orthorhombic bismuth tungstate [Aea2] (-4.5% biaxial strain in the (001) plane) was studied in hybrid DFT (HSE06) (remark: doubtful), where its hole mass (harmonic mean over directions) equals 2.892 m_e. orthorhombic AsIn$_{2}$PS$_{6}$ [Pmmm] was studied in DFT (r2SCAN), where its hole mass (harmonic mean over directions) equals 0.931 m_e and its energy relative to the Imm2 order equals 0.319 meV/atom.